Simulation summary

* VRu2Ir6 [C2/m]: r2SCAN nearest-neighbour bond length d(Ru–Ir) 2.65 angstrom, shortest Ir–Ir bond length 2.66 angstrom, nearest-neighbour bond length d(V–Ir) 2.66 angstrom
* TaCo2Rh [P4/mmm]: r2SCAN Ta atomic magnetic moment μ(Ta) -0.30 μB, Co atomic magnetic moment μ(Co) 1.23 μB, Rh atomic magnetic moment μ(Rh) 0.04 μB
* HfSb [P213]: r2SCAN ε_1 at 633 nm 8.3, ε_2 at 633 nm 19
* CaIn2Ge [P4/mmm]: r2SCAN bare Drude plasma energy 7.90 eV, lowest principal unscreened plasma frequency 7.56 eV, energy of the lowest plasmon mode 12.09 eV, plasmonic figure of merit −ε′/ε″ at 633 nm 1.2, solar energy absorption of an opaque layer 21 %, fraction of daylight transmitted by a 10-nm-thick film 22 %
* BaLa2PtO5 [P4/mbm]: r2SCAN occupation n_5p per Ba atom 5.9, Ba 5p-band center vs. VBM (occupied states) -12.26 eV, occupation n_5d per La atom 1.2, La 5d-band center vs. VBM (occupied states) -3.28 eV, occupation n_4f per La atom 0.2, La 4f-band center vs. VBM (occupied states) -2.29 eV
* Co3Ni7 [C2/m]: r2SCAN shortest Co–Co bond length 2.39 angstrom, nearest-neighbour bond length d(Co–Ni) 2.43 angstrom, shortest Ni–Ni bond length 2.44 angstrom
* Hf2MoCo [P4/mmm]: r2SCAN D(E_F) 0.76 per eV per atom
* Rb4PbGe3Br12 [Im-3m]: r2SCAN+rVV10 E above hull 51 meV atom⁻¹, energy of cohesion 3.03 eV atom⁻¹, density 4.16 g/cm³, spin-orbit-corrected formation energy per atom -1.193 eV atom⁻¹
* AcBiOSe2 [P4/nmm]: r2SCAN+rVV10 E above hull 0.0 meV atom⁻¹, energy of cohesion 4.86 eV atom⁻¹, density 7.79 g/cm³, spin-orbit-corrected formation energy per atom -1.883 eV atom⁻¹
* WCoPt [Imm2]: r2SCAN orbital-resolved DOS at E_F for W 5d (eV⁻¹ per W atom) 0.42, orbital-resolved DOS at E_F for Co 3d (eV⁻¹ per Co atom) 0.73, orbital-resolved DOS at E_F for Pt 5d (eV⁻¹ per Pt atom) 0.30
* NbVMo [I4mm]: r2SCAN free-carrier plasma frequency 6.40 eV, rms band velocity at the Fermi level 4.96 ×10⁵ m/s, ρλ 6.49 ×10⁻¹⁶ Ω m², lowest free-carrier plasma energy 5.29 eV, maximum Drude plasma frequency 6.89 eV, resistivity scaling figure of merit ρλ for the best axis 5.65 ×10⁻¹⁶ Ω m²
* Na2YbCdSb2 [Pmc21]: r2SCAN+rVV10 Sb 5s-band center vs. VBM (occupied states) -9.77 eV, occupation n_5p per Sb atom 4.3, Sb 5p-band center vs. VBM (occupied states) -2.72 eV
* Rh4Sn3Bi [Pm]: r2SCAN modulus of rigidity 48.1 GPa, Young's modulus (Y) 128 GPa, Poisson's ratio 0.33, density 10.6 g/cm³, bulk modulus B 121 GPa, universal anisotropy index A^U 1.8
* LiEuO2 [Pnma]: r2SCAN effective density of states for holes at T = 300 K 4.4e+19 cm^-3, spacing between the uppermost valence band and the next one of like spin 0.03 eV, absolute VBM↑–VBM↓ separation 1.37 eV
* Hf2Ni2Rh4B [I4/mmm]: r2SCAN magnetic moment 0.1 μB per atom
* Ca4MgF10 [I4/m]: r2SCAN in-plane (ab) hole effective mass 2.6 m_e, hole mass parallel to the c-axis 2.1 m_e